Mg2Co3Ga (R-3m, #166), +2% biaxial strain in the (0001) plane, other dimensions held / DFT-PBEsol / calculated energy gap: 0.00 eV
hafnium oxide (HfO2) (Pca2_1, #29) / MN12-SX / calculated energy gap: 6.16 eV [observed: HfO2 (phase not stated): band gap = 5.6 eV (approximate, gate dielectric)]
K5AuCl4 (C2/m, #12) / DD-PBE0 / calculated energy gap: 5.49 eV
KNa4Br5 (R-3m), on the lattice of KNa4Cl5 / DFT-HSE06 / calculated energy gap: 5.86 eV